Compound & Symmetry & Case & measured & Theory & Remark & Specific surface energy [J/m²] \\
\hline
(110) Mg$_2$La$_3$Ag surface & P4/mmm, #123 & 11.0 Å film & - & LDA & doubtful: it includes the strain energy of another functional's geometry & 0.93 \\
(11$\bar{2}$0) MgY$_2$GeO$_6$ surface & R$\bar{3}$, #148 & 10.8 Å film & - & HISS & doubtful: it includes the strain energy of another functional's geometry & 1.25 \\
KGeF2Cl & P21/m & (010) surface, 5.9 Å film & - & HSE & - & 0.10 \\
(110) Ga$_2$NP surface & Pmc2$_1$, #26 & 15.2 Å film & - & r²SCAN & - & 0.74 \\
(110) K$_2$SnBr$_4$ surface & C2/m, #12 & 8.1 Å film & - & mBEEF & doubtful: it includes the strain energy of another functional's geometry & 0.11 \\
(001) InP surface & P4$_2$/mnm, #136 & 18.7 Å film & InP (F-43m): surface energy 0.86 J/m² (single crystal, (110) face, indentation bend fracture) & HISS & doubtful: it includes the strain energy of another functional's geometry & 0.74 \\
(010) SnTaNbO$_6$ surface & Cm, #8 & 5.8 Å film & - & r²SCAN & - & 0.56 \\
CoNiCu4 & Cm & (010) surface, 4.9 Å film & - & GGA-PBEsol & - & 2.15 \\
(100) Cs$_2$AgAuCl$_2$Br$_4$ surface & I4/mmm, #139 & 7.5 Å film & - & PET-OMat-S+D3(BJ) (machine-learned potential) & - & 0.21 \\
(100) Hg$_2$Zn$_3$Se$_5$ surface & Imm2, #44 & 4.1 Å film & - & r²SCAN & - & 0.25 \\
Ti2Ru & I4/mmm & (100) surface, 4.6 Å film & - & PET-OMat-S (machine-learned potential) & - & 2.52 \\
(100) SrPd$_2$Au$_4$ surface & I4/mmm, #139 & 7.0 Å film & - & GGA-PBEsol & - & 1.15 \\